Calculated properties

Calculations on Hf2CuAl3 in Cm with r2SCAN yield an electric field gradient Vzz at Cu of 1.09 ×10²¹ V/m², an electric field gradient asymmetry η at the copper nucleus of 0.88, a magnitude of e²qQ/h at the Cu site of 5.78 MHz and a max. NQR freq. (Cu) of 3.24 MHz.

With r2SCAN, we obtain for Ba4AlSbO8 in Cmmm an electric field gradient Vzz at Al of -4.35 ×10²¹ V/m², an electric field gradient asymmetry η at the aluminum nucleus of 0.00, a magnitude of e²qQ/h at the Al site of 15.4 MHz, a max. NQR freq. (Al) of 4.63 MHz, an electric field gradient Vzz at Sb of -5.83 ×10²¹ V/m² and an electric field gradient asymmetry η at the antimony nucleus of 0.04.